Computed values

monoclinic RuAs4 (space group P21/c) by GGA-PBE => lattice constant a 5.084 Å, lattice constant b 5.092 Å, lattice constant c 7.570 Å, density 6.892 g/cm³, mean distance to the nearest neighbour 2.455 Å, β of the conventional cell 99.80 °
trigonal Zn8S5Se3 (space group P3m1) by HSE06@PBE => theoretical band gap 2.50 eV
rhombohedral GeBiSbS4 (space group R3m) by r²SCAN (remark: doubtful: it includes the strain energy of another functional's geometry) => energy of formation -0.23 eV per atom
AuCu3-type LaTl3 by DFT-LDA => bulk modulus 59 GPa